First-principles data

- amorphous InGaZnO4, O atom (bonded to 2 In and 2 Zn; 3.32 Å from the defect) at interstitial H (charge -1; as a hydroxyl; nearest metals Ga at 2.4 Å, Ga at 2.5 Å, Zn at 2.8 Å, Ga at 2.9 Å and Ga at 3.1 Å): r2SCAN meta-GGA (remark: such values missed their lab check; a learned potential made the glass; metals trap two of the electrons, and in HSE06 such forms are almost never as stable as charge +1) ¹⁷O NMR quadrupolar coupling parameter C_Q 2.30 MHz, electric-field-gradient (EFG) asymmetry η 0.81
- In-Ga-Zn oxide (amorphous, 3:1:2 metal atomic ratio), O atom (bonded to 3 In and 1 Ga; 2.81 Å from the defect) at interstitial H (charge -1; as H on metal; nearest metals Zn at 1.6 Å, Zn at 1.7 Å, Ga at 3.1 Å, In at 3.3 Å and In at 3.3 Å): LAK on r2SCAN geometries (remark: such values missed their lab check; a learned potential made the glass; usually not the lowest form at this charge) ¹⁷O NMR quadrupolar coupling parameter C_Q 3.64 MHz
- non-crystalline In-Ga oxide of metal composition In:Ga = 1:1, O atom (bonded to 3 In and 1 Ga; 3.51 Å from the defect) at an O vacancy holding one H (charge -1; as H on metal; the missing O was bonded to 3 In and 1 Ga; nearest metals Ga at 1.7 Å, In at 1.8 Å, In at 2.5 Å, Ga at 3.6 Å and Ga at 3.7 Å): r2SCAN meta-GGA (remark: such values missed their lab check; a learned potential made the glass; metals trap two of the electrons, and in HSE06 such forms are almost never as stable as charge +1; the sign means little, as η is near 1) ¹⁷O NMR quadrupolar coupling parameter C_Q 1.57 MHz, electric-field-gradient (EFG) asymmetry η 0.92
- In-Ga-Zn oxide (amorphous, 5:1:3 metal atomic ratio), O atom (bonded to 4 In; to 3 In and 1 Zn without the defect; 3.92 Å from the defect) at an O vacancy holding two H (charge +2; as one H on metal and a hydroxyl; the missing O was bonded to 3 In and 1 Zn; nearest metals In at 2.1 Å, In at 2.1 Å, In at 2.6 Å, Zn at 2.7 Å and In at 3.6 Å): r2SCAN meta-GGA (remark: such values missed their lab check; a learned potential made the glass; includes a lasting rearrangement of the glass) ¹⁷O NMR quadrupolar coupling parameter C_Q 2.62 MHz, electric-field-gradient (EFG) asymmetry η 0.38
- non-crystalline In-Ga oxide of metal composition In:Ga = 3:1, O atom (bonded to 2 In and 2 Ga at 1.86 to 2.20 Å), defect-free, quenched sample 3: LAK on r2SCAN geometries (remark: such values missed their lab check; a learned potential made the glass) ¹⁷O NMR quadrupolar coupling parameter C_Q 1.85 MHz